Computed values

[r²SCAN] RuO2 (P42/mnm), B bound to the O vacancy, B in 4-fold O coordination (remark: run without spin, though r2SCAN would give the crystal moments): B Bader charge = 2.40 e, boron atomic volume V from Bader partitioning = 1.2 Å^3
[r²SCAN] ZrC (Fm-3m), boron interstitial defect, lowest-energy site, B coordinated by 3 C and 1 Zr: B Bader charge = 0.95 e, boron atomic volume V from Bader partitioning = 4.3 Å^3
[r²SCAN] Mo2C (Pbcn), migration of the boron interstitial, highest-energy TS for 3D migration, B coordination: 1 C + 2 Mo: B Bader charge = 0.07 e, boron atomic volume V from Bader partitioning = 6.6 Å^3
[r2SCAN on r2SCAN+rVV10 geometries] α-cristobalite SiO2(101) slab with single (Q3) silanols at a coverage of 4.9 nm⁻², B atom (in BBr2; bonded to 2 Br, and to O of the surface) of the adsorbed product of the step O-H* + BBr3 → O-BBr2* + HBr, surface concentration Γ = 0.61 nm⁻² (remark: the product may have lower forms): Bader effective charge of boron in the ground state = 1.98 e, Bader charge on core-ionised B, counting the hole's positive charge = 0.86 e, adsorbate's uptake of Bader electrons in response to core ionisation (overstates the charge transfer) = 0.45
[r2SCAN on r2SCAN+rVV10 geometries] NH2- and H-passivated Si(100)-2×1 (one of each per dimer, NH2 lining one side of the row and H the other), B atom (bonded to 3 F, and to N of the surface) of intact adsorbed BF3, surface concentration Γ = 0.85 nm⁻²: Bader effective charge of boron in the ground state = 2.43 e, Bader charge on core-ionised B, counting the hole's positive charge = 2.15 e, adsorbate's uptake of Bader electrons in response to core ionisation (overstates the charge transfer) = 0.58
[r²SCAN] an extra B atom in amorphous Ru50Ta50, in one cell, at the highest saddle of the easiest endless path, with nearby atoms Ru 2.05, Ru 2.07, Ta 2.21, Ta 2.22, Ru 2.50, Ta 2.51, Ta 2.70 Å away (remark: a learned potential made the glass): q_Bader(B) = -0.69 e, partial atomic volume Ω_B (rough estimate) = 7.5 Å^3, displacement of the most displaced host atom (Ta) = 0.88 Å
[r²SCAN] Ta4N5 (I4/m), B bound to the Ta vacancy, B in 3-fold N coordination: B Bader charge = 2.15 e, boron atomic volume V from Bader partitioning = 2.3 Å^3
[r²SCAN] h-BN (P63/mmc), B on N's site next to Mg on B's site, at the measured lattice, charge -1, atom: B with 3 B at 1.62 to 1.87 Å, part of the defect (remark: leaves out electrons in basins with no nucleus): ground-state partial charge on boron from Bader analysis = -0.10 e, change in B Bader charge relative to the perfect crystal = -2.32 e
[r2SCAN on r2SCAN+rVV10 geometries] monoclinic HfO2(001) after amination, with bridge-bonded NH2 at 3.8 nm⁻² and bridge-bonded OH at 3.8 nm⁻², B atom (bonded to 3 Cl, and to O of the surface) of intact adsorbed BCl3, surface concentration Γ = 0.95 nm⁻² (remark: the surface is metastable, as it has a lower form): Bader effective charge of boron in the ground state = 2.12 e, Bader charge on core-ionised B, counting the hole's positive charge = 1.02 e, adsorbate's uptake of Bader electrons in response to core ionisation (overstates the charge transfer) = 0.47
[r²SCAN] TaN (P-6m2), decohesion at a (10-10) layer of interstitial boron atoms, WC-type, B areal density 2.95 nm⁻² = 1 per 4 primitive cells of the cleavage plane, neutral cell, 1.70 Å interlayer cut, one side N-terminated and the other Ta-terminated, B ending up on the relaxed Ta side (remark: r2SCAN probably overstates the clean faces' magnetism): B Bader charge = -0.59 e, closest B-N contact = 1.561 Å, B height above the topmost host atom = -1.54 Å
[r²SCAN] additional B atom in a-W2N, in one cell, at the most stable site, with nearby atoms W 2.23, W 2.23, W 2.24, W 2.25, W 2.29, W 2.36, W 2.53 Å away (remark: a learned potential made the glass): q_Bader(B) = -1.17 e, partial atomic volume Ω_B (rough estimate) = 5.5 Å^3, displacement of the most displaced host atom (W) = 0.30 Å
[r²SCAN] Nb4N3 (I4/mmm), B bound to the N vacancy, lowest-energy N site, B coordinated to 6 Nb: B Bader charge = -1.59 e, boron atomic volume V from Bader partitioning = 10.8 Å^3
[r²SCAN] MgO (Fm-3m), B on Mg's site next to Sc on Mg's site, charge 0, atom: B with 2 O at 1.47 to 1.50 Å and 2 Mg at 2.51 to 2.53 Å, part of the defect: ground-state partial charge on boron from Bader analysis = 1.02 e